Calculations on the reaction SiH2N(CH3)2(a) → SiHN(CH3)2(a) + H(a) on δ-Ni2Si(100), Ni termination, b < a < c axis convention with harmonic transition-state theory on rev-vdW-DF2 (remark: this method missed its lab check on barriers) yield a decadic logarithm of the forward rate coefficient in s⁻¹ at 200 °C of 11.1, a decadic logarithm of the forward rate coefficient in s⁻¹ at 300 °C of 11.5, a decadic logarithm of the forward rate coefficient in s⁻¹ at 400 °C of 11.9 and a log10 of the backward rate constant in site⁻¹ s⁻¹ at 300 °C and unit coverages of 13.0.
Calculations on S on N's site in wurtzite AlN (P63mc) (charge +1, no free-carrier scattering, averaged over directions) with r2SCAN + T-matrix and Boltzmann transport (remark: this method missed its lab check on dopants that give free carriers; the defect's scattering is probably a little low) yield a critical defect concentration for a 10% drop in κ_L at room temperature of 8.3e+18 cm⁻³ and a critical defect concentration for a 50% drop in κ_L at room temperature of 1.5e+20 cm⁻³.
With optB88-vdW//PBE0-D3(BJ), we obtain for the gas-phase reaction Sc(MeCp)3 → Sc(cyclo[C(CH2)CHCHCHCH])(MeCp) + MeCpH (MeCpH: 1-methylcyclopentadiene) (remark: not checked against measurements) a reaction enthalpy at 298 K of 188.6 kJ mol⁻¹.
Calculations on the aqueous cleavage of the In-P bond of In(OH)2(H2O)-PH2 (a cluster model of InP) by HF (no further explicit waters, etchant at 1 mol/L, a path on which the metal first binds the new group) with r2SCAN-D4/SMD//B3LYP-D4 (remark: this method missed its lab check; the metal has fewer neighbors than in many solids, so may react far more easily than its film; the metal may hold too few waters; ωB97M-V's barriers on metals are below measured ones) yield a free energy of activation ΔG_act (25 °C, max. rise from reactants or any prior minimum, even off-path) of 93.4 kJ mol⁻¹ and a log₁₀(k_TST/s⁻¹) per bond (25 °C, [etchant] = 1 M) of -3.6.
With PBEsol on HSE06 geometries, we obtain for Al on Zn's site next to a vacancy of Zn in wurtzite ZnO (P63mc) (charge +1, spin 1, about Cs symmetry, nucleus: Zn with 4 O at 1.93 to 2.01 Å, 2.01 Å from the atom with the most spin, mean of 2 alike) (remark: the isotropic part lacks core polarization) an isotropic hyperfine coupling constant of ⁶⁷Zn of -7.42 MHz and a Zn-67 anisotropic HFCC A_dip (A∥ = A_iso + 2A_dip) of 1.10 MHz.
Calculations on a single adsorbed iridium atom on (110)-oriented tungsten strained 1.5% in biaxial tension with r2SCAN+rVV10 (remark: not checked against measurements) yield an activation energy for adatom hopping along the easiest direction of 0.893 eV.
Calculations on the reaction O-H* + Si2H6 → O-SiH2(SiH3)* + H2 (first ligand exchange) on α-cristobalite SiO2(101) with a single-silanol surface concentration of 4.9 × 10¹⁴ cm⁻² (1.63 nm² surface cell) with HSE06-D3(BJ)//r2SCAN+rVV10 yield a calculated thin-slab band gap including surface states before the reaction of 7.75 eV, a highest occupied level of the slab relative to the vacuum level before the reaction of -9.20 eV, a lowest unoccupied eigenvalue of the slab prior to the step (E_vac = 0) of -1.44 eV, a calculated thin-slab E_g at the TS including surface states of 5.60 eV, a calculated energy gap of the reacted thin slab including surface states once any gaseous product has left of 6.53 eV and a vacuum-referenced highest occupied level of the reacted slab once any volatile product has desorbed of -7.86 eV.
Calculations on the reaction C-H* + SiMe3(NMe2) → C-SiMe3* + HNMe2 (ligand exchange on a hydrogen-ended surface) on diamond(111), with one H on each top C atom (surface cell area 0.88 nm²) with r2SCAN+rVV10 (remark: not checked against measurements) yield a reactant adsorption energy (negative if bound) of -0.49 eV, an E(separated products) − E(separated reactants) of 1.47 eV, a reaction energy to the adsorbed product state, referenced to the separated reactants, before desorption of 1.10 eV and an energy required to desorb the gaseous product of 0.37 eV.
Calculations on an O atom (bonded to 3 In; 3.14 Å from the defect) at interstitial H (charge -1; as a hydroxyl; nearest metals Zn at 2.5 Å, In at 2.6 Å, In at 2.6 Å, In at 3.0 Å and In at 3.3 Å) in amorphous In-Ga-Zn oxide (In:Ga:Zn = 10:1:1) with r²SCAN (remark: not checked against measurements; a learned potential made the glass; it may ionize in a larger cell; metals trap two of the electrons, and in HSE06 such forms are almost never as stable as charge +1; without the cell's charged background, about 0.2 eV higher per unit of positive charge; with the core hole its sign may differ) yield an initial-state O 1s core-level binding energy shift relative to the O average in the defect-free film of -0.19 eV and an initial-state O 1s core-level binding energy shift relative to the same atom in the defect-free structure of -0.44 eV.
With scalar-relativistic LDA, we obtain for a free pair of neutral potassium and palladium atoms (lowest-energy state found, zero impact parameter, as a function of c.m. collision energy) (remark: not checked against measurements) a distance of closest approach at 1 eV of 1.767 Å, a distance of closest approach at 3 eV of 1.670 Å, a distance of closest approach at 10 eV of 1.494 Å, a distance of closest approach at 30 eV of 1.285 Å, a distance of closest approach at 100 eV of 1.026 Å and a distance of closest approach at 300 eV of 0.804 Å.
With DD-RSH-CAM, we obtain for interstitial Cl in wurtzite InN (P63mc) (remark: a lower state may be missing; this method missed its lab check) a most positive stable charge of 1 e and a minimum stable charge state of 0.00 e.
Calculations on interstitial H in amorphous In-Ga-Zn-O with an In:Ga:Zn atomic ratio of 2:1:3 (Δμ = 0 relative to ½H2, E_F = CBM, sample 2 with 162 atoms) with HSE06 (relaxed in HSE06) (remark: a learned potential made the glass; the activation energy is too high, to judge by measurements) yield an E_f + E_m (lowest formation energy, long-range migration barrier), q = +1 of -0.03 eV.
With LDA on r2SCAN+rVV10 geometries, we obtain for a free-standing (010) film of 6 cation layers cut from antipolar orthorhombic (Pbca) Hf0.5Zr0.5O2 (indexed on a 10.0 × 5.2 × 5.1 Å cell, Hf and Zr in alternate planes, with 5 H2O taken up on each face per 51 Å² cell) (remark: not checked against measurements) a ΔE vs. bulk m-phase (P21/c) and free H2O at 0 K of -158.4 meV per cation and an energy of the parent bulk crystal relative to the bulk monoclinic (P21/c) phase of 26.8 meV per cation.
With ωB97M-V//r2SCAN+rVV10, we obtain for the reaction O-H* + MoO2Cl2 → O-MoO2Cl* + HCl at a full inhibitor layer of ethanol (bound by EtOH + OH* → C2H5O* + H2O; 5.4 per nm²) on amorphous Al2O3 with 7.2 OH per nm² (1.11 nm² cell) (remark: not checked against measurements; one patch of a glass that a learned potential made; the slab has a lower form) an E_TS − E(separated reactants) of -0.41 eV, a transition-state energy relative to the adsorbed state of 0.58 eV, a ΔE, separated reactants → adsorbed products of -0.52 eV and an E(separated products) − E(separated reactants) of -0.66 eV.
With r2SCAN on r2SCAN+rVV10 geometries, we obtain for a free-standing HfO2 slab (parent phase: monoclinic P21/c, orientation: (100), cation layers: 6) (H2O uptake: 2 per 27 Å² per face) (remark: not checked against measurements) a ΔE vs. bulk m-phase (P21/c) and free H2O at 0 K of -34.6 meV per cation.
Calculations on the reaction Mo* + 6 CO(g) → Mo(CO)6(g) at the added Mo atom (originally bonded to 4 Mo) on adatom-bearing Mo(110) (surface unit cell of 1.75 nm²) with r2SCAN+rVV10 (remark: not checked against measurements) yield a net reaction energy per atom removed of -6.19 eV.